Computed values

## bare amorphous Al2O3, Cl atom (bonded to Al of the surface) of reacted AlMe2Cl (split into C2H6Al (on Al and O) and Cl (on Al)), coverage 0.90 per nm²
HSE06 ΔSCF on r2SCAN+rVV10 geometries results
remark: its lab check passed, but had no case like this; one small patch, and a learned potential made the glass; other products may be lower
core-level Cl 2p3/2 binding energy (from the vacuum level of the adsorbate-free surface, calibrated to one measured line): 204.31 eV

## amorphous HfO2 bearing 6.7 fluorine atoms per square nanometer, Cl atom (bonded to Hf of the surface) of reacted MoO2Cl2 (split into ClMoO2 (on Hf and O) and Cl (on Hf)), adsorbate coverage of 0.84 per nm²
PBEsol ΔSCF on r2SCAN+rVV10 geometries results
remark: its lab check passed, but had no case like this; one small patch, and a learned potential made the glass; the surface is metastable, as it has a lower form; other products may be lower
core-level Cl 2p3/2 binding energy (from the vacuum level of the adsorbate-free surface, calibrated to one measured line): 203.54 eV

## Si(100)-(2×1):H with H–Si–Si–H dimers, Cl atom (bonded to Si of the surface) of reacted SOCl2 (split into ClOS (on Si) and Cl (on Si)), adsorbate coverage of 0.85 per nm²
PBEsol ΔSCF on r2SCAN+rVV10 geometries results
remark: its lab check passed, but had no case like this; other products may be lower
core-level Cl 2p3/2 binding energy (from the vacuum level of the adsorbate-free surface, calibrated to one measured line): 203.95 eV

## adsorbate-free Mo(110), Cl atom (bonded to Hf, and to 2 Mo of the surface) of intact adsorbed HfCl4, adsorbate coverage of 0.89 per nm²
RPBE ΔSCF on r2SCAN+rVV10 geometries results
remark: its lab check passed, but had no case like this
core-level Cl 2p3/2 binding energy (from the Fermi level, calibrated to one measured line): 199.54 eV

## amorphous Si3N4 (NH2: 4.3 nm⁻², NH: 4.3 nm⁻²), Cl atom (in Cl3Hf; bonded to Hf; one of 3 alike) of the adsorbed product of the step N-H* + HfCl4 → N-HfCl3* + HCl, adsorbate coverage of 0.86 per nm²
PBEsol ΔSCF on r2SCAN+rVV10 geometries results
remark: its lab check passed, but had no case like this; one small patch, and a learned potential made the glass; the surface is metastable, as it has a lower form; the product may have lower forms
core-level Cl 2p3/2 binding energy (from the vacuum level of the adsorbate-free surface, calibrated to one measured line): 202.62 eV

## adsorbate-free Ru(0001), Cl atom (bonded to Si, and to Ru of the surface; one of 3 alike) of intact adsorbed SiCl4, adsorbate coverage of 0.99 per nm²
RPBE ΔSCF on r2SCAN+rVV10 geometries results
remark: its lab check passed, but had no case like this; at best metastable, as a reacted form is lower
core-level Cl 2p3/2 binding energy (from the Fermi level, calibrated to one measured line): 200.58 eV

## pristine RuAl(110), Cl atom (bonded to Ti, and to Ru of the surface; one of 4 alike) of intact adsorbed TiCl4, adsorbate coverage of 1.00 per nm²
r2SCAN ΔSCF on r2SCAN+rVV10 geometries results
remark: its lab check passed, but had no case like this; partly dissociated, with a bond stretched by over 18%; at best metastable, as a reacted form is lower
core-level Cl 2p3/2 binding energy (from the Fermi level, calibrated to one measured line): 198.47 eV

## amorphous SiO2 surface with Si-CH3 species at an areal density of 4.1 nm⁻², Cl atom (bonded to Zr; Cl-Zr 2.34 Å; one of 2 alike) of intact adsorbed ZrCl4, adsorbate coverage of 0.69 per nm²
HSE06 ΔSCF on r2SCAN+rVV10 geometries results
remark: its lab check passed, but had no case like this; one small patch, and a learned potential made the glass; at best metastable, as a reacted form is lower
core-level Cl 2p3/2 binding energy (from the vacuum level of the adsorbate-free surface, calibrated to one measured line): 203.66 eV

## adsorbate-free Ir(111), Cl atom (bonded to Mo, and to Ir of the surface; Cl-Mo 2.42 Å, Cl-surface Ir 2.44 Å) of intact adsorbed MoO2Cl2, adsorbate coverage of 0.98 per nm²
r2SCAN ΔSCF on r2SCAN+rVV10 geometries results
remark: its lab check passed, but had no case like this; partly dissociated, with a bond stretched by over 18%; at best metastable, as a reacted form is lower
core-level Cl 2p3/2 binding energy (from the Fermi level, calibrated to one measured line): 198.47 eV

## θ-TaN(0001), with a full layer of NH in the places of the next N, Cl atom (in Cl3Hf; bonded to Hf; accepting an H bond from N; one of 3 alike) of the adsorbed product of the step N-H* + HfCl4 → N-HfCl3* + HCl, adsorbate coverage of 1.12 per nm²
RPBE ΔSCF on r2SCAN+rVV10 geometries results
remark: its lab check passed, but had no case like this; an idealized termination; the slab is probably too thin, so it may be 0.4 eV off; the product may have lower forms
core-level Cl 2p3/2 binding energy (from the Fermi level, calibrated to one measured line): 198.07 eV